Q: What does r²SCAN give for NbBaF₇ (space group Pa-3)?
A: The mean Bader charge (Ba) is 1.79 e, the mean Bader charge (Nb) is 3.15 e and the mean Bader charge (F) is -0.71 e.

Q: What does r²SCAN give for SnRh₆W (space group P4/mmm)?
A: The mean Bader charge (W) is 1.18 e, the mean Bader charge (Rh) is -0.34 e and the mean Bader charge (Sn) is 0.85 e.

Q: What does r2SCAN+rVV10 give for Tl₆SeI₄ (space group P4/mnc)?
A: The mean Bader charge (Tl) is 0.54 e, the mean Bader charge (Se) is -0.90 e and the mean Bader charge (I) is -0.58 e.

Q: What does r2SCAN+rVV10 give for SiCH₂Cl₃ (space group P2₁/c)?
A: The mean Bader charge (Si) is 2.96 e, the mean Bader charge (C) is -0.77 e, the mean Bader charge (H) is 0.06 e and the mean Bader charge (Cl) is -0.77 e.

Task: estimate the r2SCAN+U result for CrMgF₄ (space group C2/c).
Answer: mean Bader charge (Mg) 1.80 e, mean Bader charge (Cr) 1.60 e and mean Bader charge (F) -0.85 e

Q: What does r²SCAN give for Sn₂Au₇Ca₂ (space group C2/m)?
A: The mean Bader charge (Ca) is 1.46 e, the mean Bader charge (Au) is -0.56 e and the mean Bader charge (Sn) is 0.50 e.

Q: What does r2SCAN+U give for FeAs₃O₉ (space group Cc)?
A: The mean Bader charge (Fe) is 2.07 e, the mean Bader charge (As) is 2.88 e and the mean Bader charge (O) is -1.19 e.

Task: estimate the r2SCAN+U result for Mn₃CaTl₄F₁₂ (space group Im-3m).
Answer: mean Bader charge (Tl) 0.88 e, mean Bader charge (Ca) 1.66 e, mean Bader charge (Mn) 1.65 e and mean Bader charge (F) -0.84 e

Q: What does r²SCAN give for AlCuTa (space group Amm2)?
A: The mean Bader charge (Ta) is 0.49 e, the mean Bader charge (Cu) is -1.20 e and the mean Bader charge (Al) is 0.79 e.

Q: What does r2SCAN+rVV10 give for C6H12N4O6 (space group P21/c)?
A: The mean Bader charge (C) is 1.24 e, the mean Bader charge (H) is 0.45 e, the mean Bader charge (O) is -1.26 e and the mean Bader charge (N) is -1.33 e.

Task: estimate the r²SCAN result for Co₂VTi (space group P4/mmm).
Answer: mean Bader charge (Ti) 1.33 e, mean Bader charge (V) 0.88 e and mean Bader charge (Co) -1.10 e

Task: estimate the r²SCAN result for GaCo₅La₅ (space group Cmcm).
Answer: mean Bader charge (La) 1.02 e, mean Bader charge (Co) -0.92 e and mean Bader charge (Ga) -0.52 e

Q: What does r²SCAN give for Zn₂Pd₂Zr₂Mg (space group C2/m)?
A: The mean Bader charge (Mg) is 1.53 e, the mean Bader charge (Zr) is 1.49 e, the mean Bader charge (Pd) is -1.80 e and the mean Bader charge (Zn) is -0.45 e.

Task: estimate the r²SCAN result for Zr₂O (space group P312).
Answer: mean Bader charge (Zr) 0.74 e and mean Bader charge (O) -1.48 e

Task: estimate the r²SCAN result for ScPSe (space group Pnma).
Answer: mean Bader charge (Sc) 1.72 e, mean Bader charge (P) -0.61 e and mean Bader charge (Se) -1.11 e

Task: estimate the r2SCAN+rVV10 result for SrEuCl4 (space group P4/mmm).
Answer: mean Bader charge (Sr) 1.65 e, mean Bader charge (Eu) 1.61 e and mean Bader charge (Cl) -0.82 e

Q: What does r²SCAN give for SrEuSi2N4 (space group I-4)?
A: The mean Bader charge (Sr) is 1.47 e, the mean Bader charge (Eu) is 1.44 e, the mean Bader charge (Si) is 3.14 e and the mean Bader charge (N) is -2.30 e.

Q: What does r2SCAN+rVV10 give for Y4AuTe2Se (space group P2/m)?
A: The mean Bader charge (Y) is 1.73 e, the mean Bader charge (Au) is -2.37 e, the mean Bader charge (Te) is -1.47 e and the mean Bader charge (Se) is -1.60 e.

Task: estimate the r²SCAN result for PtInF6 (space group P-1).
Answer: mean Bader charge (Pt) 1.73 e, mean Bader charge (In) 2.22 e and mean Bader charge (F) -0.66 e

Q: What does r2SCAN+rVV10 give for IrLiKBr₆ (space group P-31c)?
A: The mean Bader charge (K) is 0.85 e, the mean Bader charge (Li) is 0.90 e, the mean Bader charge (Ir) is 0.86 e and the mean Bader charge (Br) is -0.44 e.

Q: What does r2SCAN+rVV10 give for C₁₈H₁₀Br₂N₂O₄ (space group P2₁/c)?
A: The mean Bader charge (C) is 0.30 e, the mean Bader charge (H) is 0.20 e, the mean Bader charge (O) is -1.18 e, the mean Bader charge (N) is -1.29 e and the mean Bader charge (Br) is -0.02 e.

Task: estimate the r²SCAN result for CrBeNd₃S₇ (space group P6₃).
Answer: mean Bader charge (Nd) 1.98 e, mean Bader charge (Be) 1.68 e, mean Bader charge (Cr) 1.36 e and mean Bader charge (S) -1.28 e

Q: What does r²SCAN give for Pt₂MgCaGe₂ (space group P-3m1)?
A: The mean Bader charge (Ca) is 1.46 e, the mean Bader charge (Mg) is 1.65 e, the mean Bader charge (Pt) is -1.51 e and the mean Bader charge (Ge) is -0.05 e.

Q: What does r²SCAN give for IrInGa (space group P-62m)?
A: The mean Bader charge (Ir) is -1.30 e, the mean Bader charge (In) is 0.76 e and the mean Bader charge (Ga) is 0.54 e.